crystal  system  functional  remark  mean initial-state O 1s core-level shift (CLS) in binding energy vs. the same atoms without the defect [eV]
a-InGaZnO$_{4}$  12 non-hydroxyl O atoms (those within 4 Å of the defect) at interstitial H (charge -1; as a hydroxyl; nearest metals Ga at 2.5 Å, In at 2.7 Å, In at 2.9 Å, In at 2.9 Å and Zn at 3.0 Å)  r2SCAN meta-GGA  not checked against measurements; a learned potential made the glass; it may ionize in a larger cell; metals trap two of the electrons, and in HSE06 such forms are almost never as stable as charge +1; includes a lasting rearrangement of the glass; without the cell's charged background, about 0.2 eV higher per unit of positive charge  0.09